At the PBEsol level, a (101) film of OSc2 (thickness ~12 Å, Lu replacing the outermost Sc atoms) shows a mean nearest-neighbour distance of 2.174 Å, a thickness excluding van der Waals radii of 11.02 Å and a substituent–host NN distance in the slab of 2.161 Å. At the PBEsol level, a (100) film of Rh2V (thickness ~10 Å, Cu replacing the outermost Rh atoms) shows a mean nearest-neighbour distance of 2.471 Å, a thickness excluding van der Waals radii of 9.365 Å and a substituent–host NN distance in the slab of 2.505 Å. At the r²SCAN level, the (11-20) surface of SrPtZn (P63/mmc) (8.7 Å film) shows a mean nearest-neighbour distance of 2.704 Å, a distance between the top and bottom atomic planes of the slab of 6.716 Å and a minimum interatomic distance of 2.458 Å. At the PBEsol level, Ir2SnU2(100) surface (P4/mbm, tetragonal) (t_film = 11.4 Å) shows a mean nearest-neighbour distance of 2.753 Å, a distance between the top and bottom atomic planes of the slab of 9.773 Å and a minimum interatomic distance of 2.706 Å. At the r²SCAN level, Pt4W(110) surface (I4/m, tetragonal) (t_film = 8.8 Å) shows a mean nearest-neighbour distance of 2.656 Å, a distance between the top and bottom atomic planes of the slab of 7.582 Å and a minimum interatomic distance of 2.635 Å. At the PBEsol level, the (100) surface of UIr2Si2 (P4/nmm) (4.1 Å film) (remark: not the ground state) shows a mean nearest-neighbour distance of 2.446 Å, a distance between the top and bottom atomic planes of the slab of 2.782 Å and a minimum interatomic distance of 2.368 Å. According to r²SCAN, RuTa3W2(110) surface (P4/mmm, tetragonal) (t_film = 6.8 Å) has a mean nearest-neighbour distance of 2.706 Å, a distance between the top and bottom atomic planes of the slab of 4.494 Å and a minimum interatomic distance of 2.596 Å. According to r²SCAN, Ba4Ca2Sr3(100) surface (C2/m, monoclinic) (t_film = 9.0 Å) has a mean nearest-neighbour distance of 3.955 Å, a distance between the top and bottom atomic planes of the slab of 7.994 Å and a minimum interatomic distance of 3.545 Å. According to r²SCAN, Ga5Sr(11-20) surface (P6/mmm, hexagonal) (t_film = 9.1 Å) has a mean nearest-neighbour distance of 2.757 Å, a distance between the top and bottom atomic planes of the slab of 6.716 Å and a minimum interatomic distance of 2.556 Å. According to r²SCAN, Cu2Mg4Zn(0001) surface (R-3m, rhombohedral) (t_film = 14.1 Å) has a mean nearest-neighbour distance of 2.688 Å, a distance between the top and bottom atomic planes of the slab of 12.53 Å and a minimum interatomic distance of 2.647 Å. According to PBEsol, a (110) film of AuSn (about 15 Å thick, with Ni for the outermost Au) has a mean nearest-neighbour distance of 2.752 Å, a thickness excluding van der Waals radii of 12.28 Å and a substituent–host NN distance in the slab of 2.517 Å. According to r²SCAN, Cu2Hf(10-11) surface (P6/mmm, hexagonal) (t_film = 11.2 Å) has a mean nearest-neighbour distance of 2.498 Å, a distance between the top and bottom atomic planes of the slab of 9.800 Å and a minimum interatomic distance of 2.392 Å. At the r²SCAN level, Ga3NiSr(100) surface (I4mm, tetragonal) (t_film = 4.3 Å) shows a mean nearest-neighbour distance of 2.490 Å, a distance between the top and bottom atomic planes of the slab of 2.760 Å and a minimum interatomic distance of 2.302 Å. According to r²SCAN, AuLaS2(010) surface (C2/m, monoclinic) (t_film = 6.9 Å) has a mean nearest-neighbour distance of 2.427 Å, a distance between the top and bottom atomic planes of the slab of 4.574 Å and a minimum interatomic distance of 2.274 Å. According to r²SCAN, CoGe2(101) surface (I4/mcm, tetragonal) (t_film = 5.6 Å) has a mean nearest-neighbour distance of 2.390 Å, a distance between the top and bottom atomic planes of the slab of 4.295 Å and a minimum interatomic distance of 2.378 Å. At the r²SCAN level, TiW2(001) surface (I4/mmm, tetragonal) (t_film = 9.5 Å) shows a mean nearest-neighbour distance of 2.639 Å, a distance between the top and bottom atomic planes of the slab of 7.441 Å and a minimum interatomic distance of 2.618 Å. At the r²SCAN level, D03 Ta3W(110) surface (t_film = 9.2 Å) shows a mean nearest-neighbour distance of 2.738 Å, a distance between the top and bottom atomic planes of the slab of 6.884 Å and a minimum interatomic distance of 2.699 Å. At the HSE06 level, the (001) surface of orthorhombic TlO4Cl (Pnma) (7.5 Å film) shows a mean nearest-neighbour distance of 1.691 Å, a distance between the top and bottom atomic planes of the slab of 6.543 Å and a minimum interatomic distance of 1.424 Å. According to r²SCAN, Hf2Si2Ta(100) surface (P4/mbm, tetragonal) (t_film = 16.9 Å) has a mean nearest-neighbour distance of 2.573 Å, a distance between the top and bottom atomic planes of the slab of 15.72 Å and a minimum interatomic distance of 2.417 Å. According to r²SCAN, RhTa(101) surface (P4/mmm, tetragonal) (t_film = 18.2 Å) has a mean nearest-neighbour distance of 2.701 Å, a distance between the top and bottom atomic planes of the slab of 16.15 Å and a minimum interatomic distance of 2.627 Å. According to HSE06, ordered Cd0.8Hg0.2Te(010) surface (Cm, monoclinic) (t_film = 6.9 Å) has a mean nearest-neighbour distance of 2.788 Å, a distance between the top and bottom atomic planes of the slab of 5.036 Å and a minimum interatomic distance of 2.768 Å. According to r²SCAN, AgPdZr(11-20) surface (P6_3/mmc, hexagonal) (t_film = 9.4 Å) has a mean nearest-neighbour distance of 2.696 Å, a distance between the top and bottom atomic planes of the slab of 7.133 Å and a minimum interatomic distance of 2.648 Å. According to r²SCAN, Cd2P4Sr3(010) surface (C2/m, monoclinic) (t_film = 8.6 Å) has a mean nearest-neighbour distance of 2.601 Å, a distance between the top and bottom atomic planes of the slab of 6.948 Å and a minimum interatomic distance of 2.175 Å. According to HSE06, ordered ZnSe0.5Te0.5(110) surface (I-42d, tetragonal) (t_film = 6.2 Å) has a mean nearest-neighbour distance of 2.462 Å, a distance between the top and bottom atomic planes of the slab of 4.711 Å and a minimum interatomic distance of 2.391 Å.